Calculated properties

Fe4PtNi (space group Pmmm), (110) surface, 8.3 Å film by HSE (remark: doubtful: it includes the strain energy of another functional's geometry) → E_surf 1.82 J/m2
tetragonal In3CuLa (100) (space group I4mm, #107), film 9.0 angstroms in thickness by r²SCAN → E_surf 0.93 J/m2
tetragonal Ru2LaSiAs (100) (space group I4mm, #107), film 12.6 angstroms in thickness by r²SCAN+SOC (remark: doubtful: it includes the strain energy of another functional's geometry) → E_surf 1.82 J/m2
tetragonal Pd8Rh (110) (space group I4/mmm, #139), film 11.6 angstroms in thickness by WC (remark: doubtful: it includes the strain energy of another functional's geometry) → E_surf 1.95 J/m2
tetragonal Zr2O (001) (space group P4_2/mnm, #136), film 8.1 angstroms in thickness by r²SCAN → E_surf 1.89 J/m2
orthorhombic CuLaS2 (100) (space group Pnma, #62), film 7.2 angstroms in thickness by vdW-DF-C09 (remark: doubtful: it includes the strain energy of another functional's geometry) → E_surf 0.68 J/m2
tetragonal Al5CoRh4 (110) (space group P4/mmm, #123), film 8.3 angstroms in thickness by HSE (remark: doubtful: it includes the strain energy of another functional's geometry) → E_surf 2.11 J/m2
triclinic WCuO4 (110), film 6.9 angstroms in thickness by HSE (remark: not the ground state) → E_surf 0.70 J/m2